First-principles data

1. rearranged form of bare β-Ga2O3(010), after adsorbing 10.2 HBr per nm², removal of one surface atom as GaBr3(g), 1.37 nm² cell: r2SCAN+rVV10 (remark: not checked against measurements; a rebuilt layer, which a real surface needn't reach; an upper bound) E_removal (easiest site found, any ligands from the surface) 1.14 eV
2. hydroxylated bixbyite In2O3(111) slab with 3.4 OH_br per nm² plus 4.5 adsorbed HCl per nm², removal of one surface atom as InCl3(g), 1.78 nm² cell: RPBE//r2SCAN+rVV10 (remark: not checked against measurements; a rebuilt layer, which a real surface needn't reach; an upper bound) E_removal (easiest site found, any ligands from the surface) 0.77 eV
3. F-adsorbed GaN(10-10) (θ = 18.3 F/nm², initially adsorbate-free surface), removal of one surface atom as GaF3(g), 0.99 nm² cell: HSE06//r2SCAN+rVV10 (remark: not checked against measurements; a rebuilt layer, which a real surface needn't reach; an upper bound) E_removal (easiest site found, any ligands from the surface) 2.26 eV
4. Si(110) with a full layer of H, one on each top Si atom, removal of one surface atom as SiH(g), 1.25 nm² cell: HSE06//r2SCAN+rVV10 (remark: not checked against measurements; an upper bound) E_removal (easiest site found, any ligands from the surface) 6.21 eV
5. HF/hydroxylated m-ZrO2(-111), θ(HF) = 1.5 nm⁻², bridging OH before adsorption 4.5 nm⁻², removal of one surface atom as H2O(g), 1.33 nm² cell: HSE06//r2SCAN+rVV10 (remark: not checked against measurements; a rebuilt layer, which a real surface needn't reach; an upper bound) E_removal (easiest site found, any ligands from the surface) 1.04 eV
6. anatase TiO2(001) bearing 4.7 terminal OH groups per nm², after uptake of 3.1 HCl per nm², removal of one surface atom as H2O(g), 1.28 nm² cell: HSE06//r2SCAN+rVV10 (remark: not checked against measurements; an upper bound) E_removal (easiest site found, any ligands from the surface) 1.09 eV
7. initially clean NiSi(010) (Pnma setting, b the shortest axis) after adsorption of 10.6 Br/nm², removal of one surface atom as Ni(g), 1.13 nm² cell: r2SCAN+rVV10 (remark: not checked against measurements; a rebuilt layer, which a real surface needn't reach; an upper bound; the starting surface has a lower form) E_removal (easiest site found, any ligands from the surface) 5.55 eV
8. α-quartz SiO2(0001) with 9.7 geminal silanols per nm², after adsorbing 2.8 HCl per nm², removal of one surface atom as H2O(g), 1.44 nm² cell: RPBE//r2SCAN+rVV10 (remark: not checked against measurements; an upper bound) E_removal (easiest site found, any ligands from the surface) 0.63 eV
9. initially bare TiN(100), after adsorbing 8.4 O per nm², removal of one surface atom as NO(g), 0.71 nm² cell: rev-vdW-DF2//r2SCAN+rVV10 (remark: not checked against measurements; a rebuilt layer, which a real surface needn't reach; an upper bound; the slab may be too thin) E_removal (easiest site found, any ligands from the surface) 4.61 eV
10. rearranged form of amorphous InGaZnO4 with OH, after adsorbing 0.9 HF per nm², removal of one surface atom as H2O(g), 1.16 nm² cell: rev-vdW-DF2//r2SCAN+rVV10 (remark: not checked against measurements; an upper bound; one patch of a glass that a learned potential made) E_removal (easiest site found, any ligands from the surface) 1.55 eV
11. initially bare monoclinic HfO2(-111), after adsorbing 10.7 HCl per nm², removal of one surface atom as H2O(g), 1.31 nm² cell: HSE06//r2SCAN+rVV10 (remark: not checked against measurements; a rebuilt layer, which a real surface needn't reach; an upper bound) E_removal (easiest site found, any ligands from the surface) 0.70 eV
12. clean W(110) surface after uptake of 7.1 O atoms/nm², removal of one surface atom as WO3(g), 0.85 nm² cell: RPBE//r2SCAN+rVV10 (remark: not checked against measurements; an upper bound) E_removal (easiest site found, any ligands from the surface) 8.99 eV
13. clean Ag(100) surface after uptake of 9.0 Cl atoms/nm², removal of one surface atom as AgCl(g), 1.33 nm² cell: RPBE//r2SCAN+rVV10 (remark: not checked against measurements; a rebuilt layer, which a real surface needn't reach; an upper bound) E_removal (easiest site found, any ligands from the surface) 0.87 eV
14. clean Cu(111) surface after uptake of 4.6 H atoms/nm², removal of one surface atom as CuH(g), 0.66 nm² cell: r2SCAN+rVV10 (remark: not checked against measurements; an upper bound) E_removal (easiest site found, any ligands from the surface) 4.64 eV
15. initially bare AlN(10-10), after adsorbing 6.5 HCl per nm², removal of one surface atom as NH3(g), 0.93 nm² cell: RPBE//r2SCAN+rVV10 (remark: not checked against measurements; an upper bound) E_removal (easiest site found, any ligands from the surface) 3.69 eV
16. fluorinated w-ZnO(0001) (5.6 bridging F nm⁻²) after O → 2 F substitution at 3.7 O sites nm⁻², removal of one surface atom as ZnF2(g), 1.08 nm² cell: RPBE//r2SCAN+rVV10 (remark: not checked against measurements; an upper bound; the polar slab has an unscreened field) E_removal (easiest site found, any ligands from the surface) 1.92 eV
17. 4H-SiC(0001), with one H on each top Si atom, after adsorbing 8.1 H per nm², removal of one surface atom as SiH3(g), 0.98 nm² cell: RPBE//r2SCAN+rVV10 (remark: not checked against measurements; a rebuilt layer, which a real surface needn't reach; an upper bound; on the hexagonally stacked one of this polytype's two terraces) E_removal (easiest site found, any ligands from the surface) 2.84 eV
18. (2×2)-O/Ru(0001) (1/4 ML O, hcp) with an additional 11.9 Cl nm⁻² adsorbed, removal of one surface atom as RuO2Cl2(g), 1.01 nm² cell: rev-vdW-DF2//r2SCAN+rVV10 (remark: not checked against measurements; a rebuilt layer, which a real surface needn't reach; an upper bound) E_removal (easiest site found, any ligands from the surface) 3.27 eV
19. initially clean α-Al2O3(0001) surface with 5.1 O atoms per nm² each replaced by 2 Br, removal of one surface atom as AlBr3(g), 1.37 nm² cell: rev-vdW-DF2//r2SCAN+rVV10 (remark: not checked against measurements; a rebuilt layer, which a real surface needn't reach; an upper bound) E_removal (easiest site found, any ligands from the surface) 0.71 eV
20. initially bare Si0.5Ge0.5(100), with buckled dimers (p(2×2)), after adsorbing 8.2 Br per nm², removal of one surface atom as SiBr3(g), 1.23 nm² cell: r2SCAN+rVV10 (remark: not checked against measurements; a rebuilt layer, which a real surface needn't reach; an upper bound; one random arrangement of the alloy) E_removal (easiest site found, any ligands from the surface) 2.22 eV
21. clean Au(100) surface after uptake of 3.0 Br atoms/nm², removal of one surface atom as Au(g), 1.34 nm² cell: rev-vdW-DF2//r2SCAN+rVV10 (remark: not checked against measurements; an upper bound) E_removal (easiest site found, any ligands from the surface) 3.62 eV
22. clean Mo(100) surface after uptake of 15.2 F atoms/nm², removal of one surface atom as MoF6(g), 0.79 nm² cell: rev-vdW-DF2//r2SCAN+rVV10 (remark: not checked against measurements; an upper bound; r2SCAN+rVV10's magnetism here may be an artefact) E_removal (easiest site found, any ligands from the surface) 4.72 eV
23. initially bare β-Si3N4(10-10), after replacing 3.0 N per nm² by 3 Cl each, removal of one surface atom as SiCl4(g), 1.32 nm² cell: RPBE//r2SCAN+rVV10 (remark: not checked against measurements; a rebuilt layer, which a real surface needn't reach; an upper bound; this coverage is unstable against its neighbours, or a lower structure was missed) E_removal (easiest site found, any ligands from the surface) 3.67 eV
24. initially bare RuO2(110), after replacing 7.7 O per nm² by 2 Cl each, removal of one surface atom as RuCl4(g), 1.18 nm² cell: rev-vdW-DF2//r2SCAN+rVV10 (remark: not checked against measurements; a rebuilt layer, which a real surface needn't reach; an upper bound; its electronic state is in doubt) E_removal (easiest site found, any ligands from the surface) 2.88 eV